With HISS, we obtain for Ga substituting for Si neighboring vanadium substituting for Si in 4H-silicon carbide (space group P63mc) (on the hexagonal site of Si and the quasi-cubic site of Si, net spin 1 μB at charge -1 and 2 μB at charge -2) (remark: the pair isn't bound at some charges; such values missed their lab check) an emission linewidth at 0 K for electron capture by the -1 charge state of 0.46 eV and a free-to-bound emission linewidth at 0 K (hole capture in charge state -2) of 0.46 eV.
Calculations on Rh_{Ti} in rutile titanium dioxide (space group P42/mnm) (net spin 1 μB at charge 0 and 0 μB at charge -1) with DD-r²SCAN (remark: depends on the cell's size; such values missed their lab check) yield an emission linewidth at 0 K for electron capture by the 0 charge state of 0.47 eV.
With DD-r²SCAN, we obtain for Ni_{La} in A-lanthanum oxide (net spin 2 μB at charge -1 and 1 μB at charge -2, in a metastable form at charge -2) (remark: it has rearranged away from the named sites; one vibration describes it poorly; the host also self-traps holes; such values missed their lab check) a free-to-bound emission linewidth at 0 K (hole capture in charge state -2) of 0.40 eV.
Calculations on W on Hf's site in HfO2 (space group Pca21) (net spin 0 μB at charge -4 and 1 μB at charge -5) with HISS (remark: one charge is never the lowest (negative U); an unsure charge correction; such values missed their lab check) yield a free-to-bound emission linewidth at 0 K (hole capture in charge state -5) of 0.50 eV.
With HISS, we obtain for Cd_{C} in diamond (carbon) (net spin 2 μB at charge 0 and 1 μB at charge -1) (remark: such values missed their lab check) an emission linewidth at 0 K for electron capture by the 0 charge state of 0.21 eV and a free-to-bound emission linewidth at 0 K (hole capture in charge state -1) of 0.20 eV.
Calculations on Mo_{Al} in wurtzite aluminum nitride (net spin 1 μB at charge +2 and 2 μB at charge +1) with HISS (remark: such values missed their lab check) yield an emission linewidth at 0 K for electron capture by the +2 charge state of 0.61 eV and a free-to-bound emission linewidth at 0 K (hole capture in charge state +1) of 0.58 eV.
With hybrid DFT (HSE06), we obtain for N_{B} in boron nitride (space group F-43m) (net spin 1 μB at charge -1 and 0 μB at charge -2, in a metastable form at charge -2) (remark: such values missed their lab check) a free-to-bound emission linewidth at 0 K (hole capture in charge state -2) of 0.59 eV.
With DFT (r2SCAN), we obtain for Pd_{In} in zinc blende indium phosphide (space group F-43m) (net spin 2 μB at charge -1 and 1 μB at charge -2) (remark: the spin is unsure; one charge would lose its carrier to a band; such values missed their lab check) a free-to-bound emission linewidth at 0 K (hole capture in charge state -2) of 0.12 eV.
With HISS, we obtain for Ca on Ga's site next to a vacancy of O in β-Ga2O3 (space group C2/m) (on the Ga site with 6 O neighbours at a mean 2.00 Å and the O site with 3 Ga neighbours at a mean 1.87 Å, net spin 1 μB at charge 0 and 0 μB at charge -1, in a metastable form at charge 0) (remark: one charge is never the lowest (negative U); such values missed their lab check) an emission linewidth at 0 K for electron capture by the 0 charge state of 0.56 eV.
With DD-r²SCAN, we obtain for Cu on Mg's site in MgO (space group Fm-3m) (net spin 1 μB at charge 0 and 0 μB at charge -1) (remark: such values missed their lab check) an emission linewidth at 0 K for electron capture by the 0 charge state of 0.78 eV and a free-to-bound emission linewidth at 0 K (hole capture in charge state -1) of 0.75 eV.
Calculations on F_{O}-H_{i} in HZO (space group Pc) (on the O site with 1 Hf + 2 Zr neighbours at a mean 2.11 Å, net spin 1 μB at charge +1 and 0 μB at charge 0, in a metastable form at charge 0) with DFT (r2SCAN) (remark: one charge is never the lowest (negative U); the host also self-traps holes; such values missed their lab check) yield a free-to-bound emission linewidth at 0 K (hole capture in charge state 0) of 0.47 eV.
With HISS, we obtain for Au_{Si}-Ga_{Si} in diamond cubic silicon (net spin 1 μB at charge +1 and 2 μB at charge 0) (remark: the spin is unsure; such values missed their lab check) an emission linewidth at 0 K for electron capture by the +1 charge state of 0.10 eV.
With DD-r²SCAN, we obtain for P on Si's site next to interstitial O in beta-Si3N4 (space group P63/m) (net spin 1 μB at charge -2 and 0 μB at charge -3, in a metastable form at charge -2) (remark: it has rearranged away from the named sites; one charge is never the lowest (negative U); such values missed their lab check) an emission linewidth at 0 K for electron capture by the -2 charge state of 0.75 eV and a free-to-bound emission linewidth at 0 K (hole capture in charge state -3) of 0.61 eV.
With DFT (r2SCAN), we obtain for Tc_{Ti} in tetragonal strontium titanate (net spin 3 μB at charge 0 and 2 μB at charge -1) (remark: one charge would lose its carrier to a band; depends on the cell's size; may include a distortion of the host itself; such values missed their lab check) a free-to-bound emission linewidth at 0 K (hole capture in charge state -1) of 0.40 eV.
Calculations on S_{N}-v_{N} in wurtzite gallium nitride (space group P63mc) (net spin 1 μB at charge +1 and 0 μB at charge 0) with DFT (r2SCAN) (remark: such values missed their lab check) yield a free-to-bound emission linewidth at 0 K (hole capture in charge state 0) of 0.38 eV.
Calculations on Pd_{Ga} in 3C-gallium phosphide (net spin 3 μB at charge 0 and 2 μB at charge -1) with hybrid DFT (HSE06) (remark: the spin is unsure; such values missed their lab check) yield an emission linewidth at 0 K for electron capture by the 0 charge state of 0.12 eV and a free-to-bound emission linewidth at 0 K (hole capture in charge state -1) of 0.15 eV.
With DFT (r2SCAN), we obtain for Fe_{Al} in rhombohedral lanthanum aluminate (space group R-3c) (net spin 4 μB at charge +1 and 5 μB at charge 0) (remark: such values missed their lab check) an emission linewidth at 0 K for electron capture by the +1 charge state of 0.61 eV.
Calculations on Co_{Sn} in rutile tin dioxide (net spin 3 μB at charge 0 and 4 μB at charge -1, in a metastable form at charge 0) with HISS (remark: such values missed their lab check) yield an emission linewidth at 0 K for electron capture by the 0 charge state of 0.61 eV.
Calculations on Mg_{Cu} in cuprite cuprous oxide (net spin 0 μB at charge +1 and 1 μB at charge 0) with DD-r²SCAN (remark: it has rearranged away from the named sites; such values missed their lab check) yield an emission linewidth at 0 K for electron capture by the +1 charge state of 0.13 eV and a free-to-bound emission linewidth at 0 K (hole capture in charge state 0) of 0.16 eV.
With DFT (r2SCAN), we obtain for Sb_{Zr} in baddeleyite (zirconia) (net spin 0 μB at charge +1 and 1 μB at charge 0) (remark: one charge is never the lowest (negative U); the host also self-traps holes; such values missed their lab check) a free-to-bound emission linewidth at 0 K (hole capture in charge state 0) of 0.56 eV.
Calculations on Mg on Zn's site next to interstitial F in InGaZnO4 (space group P2/m) (with its cations ordered, net spin 1 μB at charge 0 and 0 μB at charge -1) with DD-r²SCAN (remark: the same atoms are lower as another defect; such values missed their lab check) yield an emission linewidth at 0 K for electron capture by the 0 charge state of 0.49 eV.
With DD-r²SCAN, we obtain for Mn_{In} in bixbyite indium oxide (on the In site with 6 O neighbours at a mean 2.19 Å, net spin 3 μB at charge +1 and 4 μB at charge 0, in a metastable form at charge +1) (remark: the host also self-traps holes; such values missed their lab check) a free-to-bound emission linewidth at 0 K (hole capture in charge state 0) of 0.46 eV.
Calculations on Mg_{Si}-v_{O} in alpha-quartz silica (space group P3221) (net spin 1 μB at charge +1 and 0 μB at charge 0) with DD-r²SCAN (remark: such values missed their lab check) yield an emission linewidth at 0 K for electron capture by the +1 charge state of 0.73 eV and a free-to-bound emission linewidth at 0 K (hole capture in charge state 0) of 0.67 eV.
With HISS, we obtain for Ge_{Al}-v_{O} in alpha-alumina (net spin 0 μB at charge +3 and 1 μB at charge +2, in a metastable form at charge +3) (remark: one charge is never the lowest (negative U); the pair isn't bound at some charges; such values missed their lab check) an emission linewidth at 0 K for electron capture by the +3 charge state of 0.73 eV and a free-to-bound emission linewidth at 0 K (hole capture in charge state +2) of 0.72 eV.